DFT results

HfZrN (P3m1)
functional: DFT (r2SCAN)
plasma frequency: 3.93 eV
rms Fermi velocity: 3.39 ×10⁵ m/s
resistivity times mean free path: 11.9 ×10⁻¹⁶ Ω m²
lowest plasma frequency: 3.83 eV
highest plasma frequency: 4.12 eV
resistivity times mean free path along best axis: 11.0 ×10⁻¹⁶ Ω m²

MgMn2(PO4)2F2 (P1)
functional: r²SCAN+U
electron mass (along a): 2.4 m_e
electron mass (at 10° from [01−1]): 15 m_e

monoclinic SeTe5Zr4 (C2/m)
functional: r²SCAN+rVV10
wavelength (dip in reflectance): 440 nm
reflectance (dip in reflectance): 30 %

tetragonal FeHf2Zn (P4/mmm)
functional: DFT (r2SCAN)
site moments (Hf): -0.27 μB
site moments (Fe): 1.64 μB
site moments (Zn): -0.04 μB

tetragonal CoCuZr6 (I4/mmm)
functional: DFT (r2SCAN)
remark: metallic, and in good metals electrons carry most of the heat
bulk over shear modulus: 2.13
longitudinal sound speed: 4.98 km/s
transverse sound speed: 2.67 km/s
mean sound speed: 2.99 km/s
Debye temperature: 327 K
minimum lattice thermal conductivity: 0.78 W/(m K)

α-BaO8P2Sn
functional: DFT (r2SCAN)
mean Bader charge (Ba): 1.72 e
mean Bader charge (Sn): 2.75 e
mean Bader charge (P): 3.89 e
mean Bader charge (O): -1.53 e

Ni2Rh (Cmcm)
functional: DFT (r2SCAN)
electrons per atom (filled shells, Ni 3d): 8.7
band centre from the Fermi level (filled shells, Ni 3d): -2.32 eV
electrons per atom (filled shells, Rh 4d): 8.3
band centre from the Fermi level (filled shells, Rh 4d): -3.06 eV

BiAuBr6 (P-1)
functional: r²SCAN+rVV10
electron density of states mass: 3.7 m_e
effective density of conduction states at 300 K: 1.8e+20 per cm³
distance to the next conduction band: 0.08 eV
hole mass: 4.0 m_e
hole density of states mass: 4.5 m_e
effective density of valence states at 300 K: 2.4e+20 per cm³

La12Rh6Sn (Im-3)
functional: DFT (r2SCAN)
states at the Fermi level: 0.66 per eV per atom

tetragonal AlAsO4 (I-4)
functional: r²SCAN shifted to the HSE06 gap
onset of direct absorption at 1 per μm: 7.33 eV
computed onset above band gap: 0.72 eV
onset of direct absorption at 10 per μm: 7.59 eV
direct absorption at 589 nm: 0.00 per μm
efficiency of an ideal solar cell 0.5 μm thick by direct absorption: 0.0 %

tetragonal BaMg2Sn2 (P4/nmm)
functional: DFT (r2SCAN)
permittivity at 633 nm (ε1): 12
permittivity at 633 nm (ε2): 15

La6MnSb2 (P-62m)
functional: r²SCAN with spin–orbit coupling
magnetic anisotropy constant: -0.080 MJ/m³
magnetic anisotropy energy: -0.15 meV per magnetic atom